DFT results

Formula, System, Method, Remark, Ground-state q_Bader(Si) [e], "QTAIM charge of Si in the presence of the core hole, including the hole's charge [e]"
am-SiO2 with a surface concentration of 4.1 Si-CH3 moieties per nm², "surface Si atom (bonded to 3 O, and to Cl of the adsorbate; 1.3 Å below the adsorbate-free surface's top heavy atom) beside reacted SiCl4 (split into Cl3Si (on O) and Cl (on Si)), surface coverage 0.69 nm⁻²", r²SCAN on r²SCAN+rVV10 geometries, "one small patch, and a learned potential made the glass; other products may be lower", 3.17, 3.27